Computed values

Within r2SCAN+SOC, monoclinic Sr2PaScAs4 [P2/m, No. 10] is found to have a valence-band spin splitting of 0.00 meV, a k-linear spin-splitting coefficient of the valence band of 0.00 eV Å, a conduction-band spin splitting Δc of 0.00 meV and a spin-splitting coefficient αCB of 0.00 eV Å.
Within r2SCAN+SOC, cubic Ra2RhNbO6 [Fm-3m, No. 225] is found to have a valence-band spin splitting of 0.00 meV, a k-linear spin-splitting coefficient of the valence band of 0.00 eV Å, a conduction-band spin splitting Δc of 0.00 meV and a spin-splitting coefficient αCB of 0.00 eV Å.
Within r2SCAN+SOC, triclinic Bi4Nb2O11 [P-1, No. 2] is found to have a valence-band spin splitting of 0.00 meV, a k-linear spin-splitting coefficient of the valence band of 0.00 eV Å, a conduction-band spin splitting Δc of 0.00 meV and a spin-splitting coefficient αCB of 0.00 eV Å.
Within r2SCAN+SOC, tetragonal potassium germanide [I41/acd, No. 142] is found to have a valence-band spin splitting of 0.00 meV, a k-linear spin-splitting coefficient of the valence band of 0.00 eV Å, a conduction-band spin splitting Δc of 0.00 meV and a spin-splitting coefficient αCB of 0.00 eV Å.
Within r2SCAN+SOC, monoclinic ordered Rb0.5Na0.5ReO4 [C2/m, No. 12] is found to have a valence-band spin splitting of 0.00 meV, a k-linear spin-splitting coefficient of the valence band of 0.00 eV Å, a conduction-band spin splitting Δc of 0.00 meV and a spin-splitting coefficient αCB of 0.00 eV Å.
tetragonal CsRb2HgH5 [I4/mcm, No. 140] was studied in r2SCAN+SOC, where its valence-band spin splitting equals 0.00 meV, its k-linear spin-splitting coefficient of the valence band equals 0.00 eV Å, its conduction-band spin splitting Δc equals 0.00 meV and its spin-splitting coefficient αCB equals 0.00 eV Å.
Ba2TeS [R3m] was studied in r2SCAN+SOC, where its valence-band spin splitting equals 0.00 meV, its conduction-band spin splitting Δc equals 0.00 meV and its spin-splitting coefficient αCB equals 0.06 eV Å.
orthorhombic C3H3AgN2 [Pbca, No. 61] was studied in r2SCAN+SOC, where its valence-band spin splitting equals 0.00 meV, its k-linear spin-splitting coefficient of the valence band equals 0.00 eV Å, its conduction-band spin splitting Δc equals 0.00 meV and its spin-splitting coefficient αCB equals 0.00 eV Å.
Within r2SCAN+SOC, C18H14FNO3S [P-1] is found to have a valence-band spin splitting of 0.00 meV, a k-linear spin-splitting coefficient of the valence band of 0.00 eV Å, a conduction-band spin splitting Δc of 0.00 meV and a spin-splitting coefficient αCB of 0.00 eV Å.
Within r2SCAN+SOC, NaCaNbO4 [Cmcm] is found to have a valence-band spin splitting of 0.00 meV, a k-linear spin-splitting coefficient of the valence band of 0.00 eV Å, a conduction-band spin splitting Δc of 0.00 meV and a spin-splitting coefficient αCB of 0.00 eV Å.
tetragonal K4CrO5 [I4, No. 79] was studied in r2SCAN+SOC, where its valence-band spin splitting equals 2 meV and its conduction-band spin splitting Δc equals 2 meV.
Within r2SCAN+SOC, Fr5HCl4 [Immm] is found to have a valence-band spin splitting of 0.00 meV, a k-linear spin-splitting coefficient of the valence band of 0.00 eV Å, a conduction-band spin splitting Δc of 0.00 meV and a spin-splitting coefficient αCB of 0.00 eV Å.
Within r2SCAN+SOC, monoclinic Zr2TiS6 [C2/m, No. 12] is found to have a valence-band spin splitting of 0.00 meV, a k-linear spin-splitting coefficient of the valence band of 0.00 eV Å, a conduction-band spin splitting Δc of 0.00 meV and a spin-splitting coefficient αCB of 0.00 eV Å.
Within r2SCAN+SOC, monoclinic GeH3SCl3 [Cm, No. 8] is found to have a valence-band spin splitting of 5 meV, a k-linear spin-splitting coefficient of the valence band of 0.20 eV Å, a conduction-band spin splitting Δc of 74 meV and a spin-splitting coefficient αCB of 0.87 eV Å.
Within r2SCAN+SOC, monoclinic C8H4F3N [P21/c, No. 14] is found to have a valence-band spin splitting of 0.00 meV, a k-linear spin-splitting coefficient of the valence band of 0.00 eV Å, a conduction-band spin splitting Δc of 0.00 meV and a spin-splitting coefficient αCB of 0.00 eV Å.
LaMg3Sb3 [R-3] was studied in r2SCAN+SOC, where its valence-band spin splitting equals 0.00 meV, its k-linear spin-splitting coefficient of the valence band equals 0.00 eV Å, its conduction-band spin splitting Δc equals 0.00 meV and its spin-splitting coefficient αCB equals 0.00 eV Å.
Within r2SCAN+SOC, tetragonal MgCuP [P4/nmm, No. 129] is found to have a valence-band spin splitting of 0.00 meV, a k-linear spin-splitting coefficient of the valence band of 0.00 eV Å, a conduction-band spin splitting Δc of 0.00 meV and a spin-splitting coefficient αCB of 0.00 eV Å.
Within r2SCAN+SOC, tetragonal CuAlGeS4 [I-4, No. 82] is found to have a valence-band spin splitting of 0.00 meV and a conduction-band spin splitting Δc of 0.00 meV.
ScPaGeO6 [P-31c] was studied in r2SCAN+SOC, where its valence-band spin splitting equals 0.00 meV, its k-linear spin-splitting coefficient of the valence band equals 0.00 eV Å, its conduction-band spin splitting Δc equals 0.00 meV and its spin-splitting coefficient αCB equals 0.00 eV Å.
monoclinic Rb2AgSbS4 [P21/c, No. 14] was studied in r2SCAN+SOC, where its valence-band spin splitting equals 0.00 meV, its k-linear spin-splitting coefficient of the valence band equals 0.00 eV Å, its conduction-band spin splitting Δc equals 0.00 meV and its spin-splitting coefficient αCB equals 0.00 eV Å.
Within r2SCAN+SOC, triclinic TlHg2InF8 [P-1, No. 2] is found to have a valence-band spin splitting of 0.00 meV, a k-linear spin-splitting coefficient of the valence band of 0.00 eV Å, a conduction-band spin splitting Δc of 0.00 meV and a spin-splitting coefficient αCB of 0.00 eV Å.
hexagonal Mg8ZnN6 [P63/mcm, No. 193] was studied in r2SCAN+SOC, where its valence-band spin splitting equals 0.00 meV, its k-linear spin-splitting coefficient of the valence band equals 0.00 eV Å, its conduction-band spin splitting Δc equals 0.00 meV and its spin-splitting coefficient αCB equals 0.00 eV Å.
cubic Rb2LiYF6 [Fm-3m, No. 225] was studied in r2SCAN+SOC, where its valence-band spin splitting equals 0.00 meV, its k-linear spin-splitting coefficient of the valence band equals 0.00 eV Å, its conduction-band spin splitting Δc equals 0.00 meV and its spin-splitting coefficient αCB equals 0.00 eV Å.
ZrS2 [C2/m] was studied in r2SCAN+SOC, where its valence-band spin splitting equals 0.00 meV, its k-linear spin-splitting coefficient of the valence band equals 0.00 eV Å, its conduction-band spin splitting Δc equals 0.00 meV and its spin-splitting coefficient αCB equals 0.00 eV Å.
monoclinic C9H8O2S [P21, No. 4] was studied in r2SCAN+SOC, where its valence-band spin splitting equals 0.00 meV and its conduction-band spin splitting Δc equals 0.00 meV.
triclinic potassium tetraamidozincate [P-1, No. 2] was studied in r2SCAN+SOC, where its valence-band spin splitting equals 0.00 meV, its k-linear spin-splitting coefficient of the valence band equals 0.00 eV Å, its conduction-band spin splitting Δc equals 0.00 meV and its spin-splitting coefficient αCB equals 0.00 eV Å.
monoclinic K2BaCd2O4 [C2/m, No. 12] was studied in r2SCAN+SOC, where its valence-band spin splitting equals 0.00 meV, its k-linear spin-splitting coefficient of the valence band equals 0.00 eV Å, its conduction-band spin splitting Δc equals 0.00 meV and its spin-splitting coefficient αCB equals 0.00 eV Å.
monoclinic ordered FeSe0.5S1.5 [Pm, No. 6] was studied in r2SCAN+SOC, where its valence-band spin splitting equals 4 meV and its conduction-band spin splitting Δc equals 0.00 meV.
triclinic C19H14N2O3 [P-1, No. 2] was studied in r2SCAN+SOC, where its valence-band spin splitting equals 0.00 meV, its k-linear spin-splitting coefficient of the valence band equals 0.00 eV Å, its conduction-band spin splitting Δc equals 0.00 meV and its spin-splitting coefficient αCB equals 0.00 eV Å.
monoclinic KAgSrCl4 [P21/m, No. 11] was studied in r2SCAN+SOC, where its valence-band spin splitting equals 0.00 meV, its k-linear spin-splitting coefficient of the valence band equals 0.00 eV Å, its conduction-band spin splitting Δc equals 0.00 meV and its spin-splitting coefficient αCB equals 0.00 eV Å.
tetragonal AgCuPtF6 [P42nm, No. 102] was studied in r2SCAN+SOC, where its valence-band spin splitting equals 12 meV and its conduction-band spin splitting Δc equals 0.00 meV.
Within r2SCAN+SOC, orthorhombic (H3O)CdCl3 [Pnma, No. 62] is found to have a valence-band spin splitting of 0.00 meV, a k-linear spin-splitting coefficient of the valence band of 0.00 eV Å, a conduction-band spin splitting Δc of 0.00 meV and a spin-splitting coefficient αCB of 0.00 eV Å.